HSE06 gives ordered OsSi₀.₂₅Ge₀.₇₅ (R3) a computed band gap of 0.99 eV.

HSE06 predicts that La₃Ga₂Ge₄ (C2/m) has a computed band gap of 0.00 eV.

r²SCAN predicts that a (101) film of BaCaAsF (about 8 Å thick (on the ordered crystal's own axes)) has an ionization energy of 3.47 eV.

mTASK gives CdZn₂STeSe (Cm) an electron effective mass m* of 0.18 m_e.